{"formula": "ordered Sn0.25Ge0.25Si0.5O2", "sg": "Pm", "xc": "WC", "hole effective mass mh* harmonically averaged over directions [m_e]": 1.390}
{"formula": "ordered Ge0.5Si0.5O2", "sg": "P2/c", "case": "(001) face, film thickness 7.0 Å", "xc": "DFT-PBE", "theoretical minimum vertical band gap [eV]": 2.702}
{"formula": "ferroelectric LiTaO3", "case": "(11-20) face, film thickness 7.7 Å", "xc": "DFT-PBEsol", "E_vac − E_VBM [eV]": 7.02}
{"formula": "As2Te3", "sg": "C2/m", "case": "P on the Te site (site 2 of 3), sublattice concentration 1/18", "xc": "MACE-MPA-0+D3(BJ) (machine-learned potential)", "energy of substitution [eV]": 0.81}